{"formula": "trigonal Zr4CAs2N", "sg": "P-3m1, #164", "xc": "r²SCAN", "field gradient Vzz (N) [×10²¹ V/m²]": -0.25, "field gradient's asymmetry (N)": 0.00, "quadrupole coupling size (N) [MHz]": 0.125, "highest NQR line (N) [MHz]": 0.094}
{"formula": "tetragonal BaIn4Ga3", "sg": "P4/mmm, #123", "xc": "r²SCAN", "field gradient Vzz (Ba) [×10²¹ V/m²]": 1.07, "field gradient's asymmetry (Ba)": 0.00, "quadrupole coupling size (Ba) [MHz]": 6.08, "highest NQR line (Ba) [MHz]": 3.04, "field gradient Vzz (In) [×10²¹ V/m²]": -6.44, "field gradient's asymmetry (In)": 0.13}
{"formula": "trigonal RbAgSnCl6", "sg": "P-31c, #163", "xc": "r2SCAN+rVV10", "field gradient Vzz (Sn) [×10²¹ V/m²]": -0.34, "field gradient's asymmetry (Sn)": 0.00, "field gradient Vzz (Cl) [×10²¹ V/m²]": 16.5, "field gradient's asymmetry (Cl)": 0.34, "quadrupole coupling size (Cl) [MHz]": 32.7, "highest NQR line (Cl) [MHz]": 16.7}
{"formula": "tetragonal MgFeP", "sg": "P4/nmm, #129", "xc": "r²SCAN", "field gradient Vzz (Mg) [×10²¹ V/m²]": -1.03, "field gradient's asymmetry (Mg)": 0.00, "quadrupole coupling size (Mg) [MHz]": 4.98, "highest NQR line (Mg) [MHz]": 1.49, "field gradient Vzz (Fe) [×10²¹ V/m²]": -0.89, "field gradient's asymmetry (Fe)": 0.00}
{"formula": "trigonal KSrScCl6", "sg": "P-31c, #163", "xc": "r2SCAN+rVV10", "field gradient Vzz (Cl) [×10²¹ V/m²]": 4.88, "field gradient's asymmetry (Cl)": 0.66, "quadrupole coupling size (Cl) [MHz]": 9.64, "highest NQR line (Cl) [MHz]": 5.16}
{"formula": "tetragonal Zr3NbCu2", "sg": "P4/mmm, #123", "xc": "r²SCAN", "field gradient Vzz (Nb) [×10²¹ V/m²]": 6.28, "field gradient's asymmetry (Nb)": 0.00, "quadrupole coupling size (Nb) [MHz]": 48.6, "highest NQR line (Nb) [MHz]": 8.10, "field gradient Vzz (Cu) [×10²¹ V/m²]": -1.75, "field gradient's asymmetry (Cu)": 0.00}
{"formula": "monoclinic Bi3TeSe3", "sg": "P21/m, #11", "xc": "r2SCAN+rVV10", "field gradient Vzz (Te) [×10²¹ V/m²]": 13.6, "field gradient's asymmetry (Te)": 0.10}
{"formula": "Ni3Si2", "sg": "Fdd2", "xc": "r²SCAN", "field gradient Vzz (Si) [×10²¹ V/m²]": 2.21, "field gradient's asymmetry (Si)": 0.81}
{"formula": "monoclinic Ti6Ir2In", "sg": "C2/m, #12", "xc": "r²SCAN", "field gradient Vzz (In) [×10²¹ V/m²]": -9.47, "field gradient's asymmetry (In)": 0.42, "quadrupole coupling size (In) [MHz]": 177, "highest NQR line (In) [MHz]": 29.1}
{"formula": "Li2ThSnSe4", "sg": "P2/m", "xc": "r2SCAN+rVV10", "field gradient Vzz (Th) [×10²¹ V/m²]": -12.8, "field gradient's asymmetry (Th)": 0.82, "quadrupole coupling size (Th) [MHz]": 962, "highest NQR line (Th) [MHz]": 262, "field gradient Vzz (Sn) [×10²¹ V/m²]": 2.46, "field gradient's asymmetry (Sn)": 0.40}
{"formula": "tetragonal BaYCo4P4", "sg": "P4/mmm, #123", "xc": "r²SCAN", "field gradient Vzz (Co) [×10²¹ V/m²]": -1.85, "field gradient's asymmetry (Co)": 0.85, "quadrupole coupling size (Co) [MHz]": 18.8, "highest NQR line (Co) [MHz]": 3.72}
{"formula": "rhombohedral MgCo2F6", "sg": "R3, #146", "xc": "r2SCAN+U", "field gradient Vzz (Mg) [×10²¹ V/m²]": 0.38, "field gradient's asymmetry (Mg)": 0.00, "quadrupole coupling size (Mg) [MHz]": 1.85, "highest NQR line (Mg) [MHz]": 0.555}
{"formula": "BiIrS", "sg": "P213", "xc": "r²SCAN", "field gradient Vzz (Bi) [×10²¹ V/m²]": 105, "field gradient's asymmetry (Bi)": 0.00, "quadrupole coupling size (Bi) [MHz]": 1075, "highest NQR line (Bi) [MHz]": 179, "field gradient Vzz (S) [×10²¹ V/m²]": -0.70, "field gradient's asymmetry (S)": 0.00}
{"formula": "rhombohedral Sc4CoNi2Zn", "sg": "R-3m, #166", "xc": "r²SCAN", "field gradient Vzz (Co) [×10²¹ V/m²]": 0.87, "field gradient's asymmetry (Co)": 0.00, "quadrupole coupling size (Co) [MHz]": 8.84, "highest NQR line (Co) [MHz]": 1.89, "field gradient Vzz (Ni) [×10²¹ V/m²]": -0.10, "field gradient's asymmetry (Ni)": 0.00}
{"formula": "rhombohedral Tl2Ca(CO3)2", "sg": "R-3m, #166", "xc": "r2SCAN+rVV10", "field gradient Vzz (Tl) [×10²¹ V/m²]": 11.6, "field gradient's asymmetry (Tl)": 0.00, "field gradient Vzz (Ca) [×10²¹ V/m²]": 1.03, "field gradient's asymmetry (Ca)": 0.00, "quadrupole coupling size (Ca) [MHz]": 1.02, "highest NQR line (Ca) [MHz]": 0.218}
{"formula": "tetragonal Ni5InSb", "sg": "P4/mmm, #123", "xc": "r²SCAN", "field gradient Vzz (In) [×10²¹ V/m²]": -2.84, "field gradient's asymmetry (In)": 0.00, "quadrupole coupling size (In) [MHz]": 52.9, "highest NQR line (In) [MHz]": 8.82, "field gradient Vzz (Sb) [×10²¹ V/m²]": -3.17, "field gradient's asymmetry (Sb)": 0.00}